Simulation summary

Compound, Symmetry, System, Functional, Result
NiAu₂Zn₃, "P4/mmm, No. 123", -, HSE06, calculated energy band gap 0.0 eV
Zr₂Co₂Sn, "P4/mbm, No. 127", -, r2SCAN, cell length a 7.158 angstrom; cell length c 3.271 angstrom; D_calc 8.303 g cm⁻³; mean NN distance 2.654 angstrom; shortest interatomic distance 2.590 angstrom
2H-ScCuO2, P63/mmc, "Pt substituting for Sc, 1 in 8", HSE06, "cell length a 3.213 angstrom; cell length c 11.42 angstrom; ⟨dNN⟩ (dopant site, 6-fold coordination) 2.162 angstrom; relative variation of the volume per atom 0.140 %"
LiAg₂NbSe₄, "P4̄2m, No. 111", "neutral vacancy on the niobium sublattice, supercell size: 32 atoms", r2SCAN, average outward movement of the atoms coordinating the defect site -0.566 angstrom; largest displacement of a host atom 0.747 angstrom
Mg₂Zn₃SSe₄, "Imm2, No. 44", -, PBEsol, lowest zone-centre optic mode frequency (negative when imaginary) 50.17 cm⁻¹
CeNi₂, "Fd3̄m, No. 227", "manganese substituting for nickel, 1 of 16 replaced", HSE06, average DOS within approximately ±0.4 eV of the Fermi level 0.811 states/eV per atom
Ga₇AlP₃As₅, "Cm, No. 8", "tellurium substituting for arsenic (site 4 of 5), 1 of 10 replaced", HSE06, calculated largest energy gap near the Fermi level 1.606 eV; calculated occupied-unoccupied gap 0.000 eV
LaIr2In2, I4/mmm, "(100) surface, 8.6 Å film", PBEsol, work function 4.1 eV